DFT results

- Ag3B5O9 (P212121): r²SCAN occupation n_4d per Ag atom 9.9, mean energy of the filled silver 4d states measured from the valence band edge -2.07 eV, occupation n_2p per B atom 1.1, mean energy of the filled boron 2p states measured from the valence band edge -6.38 eV, occupation n_2p per O atom 4.9, mean energy of the filled oxygen 2p states measured from the valence band edge -4.27 eV